Calculated properties

According to r²SCAN, F on O's site in amorphous In-Ga-Zn oxide (In:Ga:Zn = 2:2:1) (charge +1, as a fluoride ion, with F bonded to Ga at 2.11 Å, In at 2.19 Å, In at 2.21 Å, Zn at 2.42 Å) (remark: a learned potential made the glass) has an ω_max of the defect (harmonic, host fixed) of 369 1/cm and a Bader partial charge on that fluorine of -0.80 e.
At the r2SCAN+rVV10//rev-vdW-DF2 level, the reaction AlH2(acac)* → AlH2* + acac* on Al-terminated θ-CuAl2(001) (acac: acetylacetonate) (remark: the same calculation in rev-vdW-DF2 missed its lab check; the surface itself rearranges; DFT didn't follow the whole path) shows an E_a from the adsorbed reactant of 1.09 eV.